Simulation summary

Ni2AuSn4 in R-3m was studied in RPBE + Boltzmann transport (remark: the same calculation in r2SCAN missed its lab check), where its phonon-limited electrical resistivity along a at 673 K equals 25.2 uOhm cm, its phonon-limited electrical resistivity along c at 673 K equals 52.6 uOhm cm and its orientationally averaged phonon-limited resistivity at 673 K equals 30.5 uOhm cm.